We ran LDA on cristobalite-type germanium(IV) oxide(101) (P41212, tetragonal) (d_slab = 12.3 Å) and found that its electron affinity χ is 5.3 eV.
When Al2GeS(110) (I-42d, tetragonal) (d_slab = 9.9 Å) is calculated with r²SCAN, the electron affinity χ is 4.5 eV.
When the (010) surface of Cs2Cd2SnTe4 (C2/m) (9.3 Å film) is calculated with r²SCAN, the electron affinity χ is 2.6 eV.
When the (001) surface of ScBi3S6 (P21/m) (11.0 Å film) is calculated with optPBE-vdW, the electron affinity χ is 4.0 eV.
As measured, SrTiO3 (Pm-3m) has an electron affinity of 3.9 eV. We ran PBEsol on the (100) surface of SrTiO3 (P21/m) (21.5 Å film) and found that its electron affinity χ is 2.2 eV.
When LaBrI2(001) (P21/m, monoclinic) (d_slab = 22.5 Å) is calculated with HSEsol+SOC, the electron affinity χ is 3.6 eV.
When a sheet of TeSe2 is calculated with HSEsol, the electron affinity χ is 3.8 eV.
We ran LDA on ordered Sr0.5Ca0.5O2(010) (C2/m, monoclinic) (d_slab = 9.5 Å) and found that its electron affinity χ is 2.0 eV.